Formula  Space group  System  Functional  Result
tetragonal Rb4AuO4  No. 87  -  DFT-r2SCAN  density 5.28 g/cm³; energy above competing phases 54 meV/atom; cohesive energy 3.03 eV/atom
tetragonal Ag3SiTe4  No. 121  -  DFT-r2SCAN  magnetic moment 0.00 μB per atom
monoclinic Li2In2SiSe6  No. 9  -  DFT-r2SCAN  magnetic moment 0.00 μB per atom
SiP2O7  P63/m  interstitial Br  r²SCAN, against HSE06's band edges  defect's donor level, below the conduction-band bottom 6.36 eV; defect's acceptor level, above the valence-band top 4.01 eV; defect's deepest level, from the nearer band edge 4.01 eV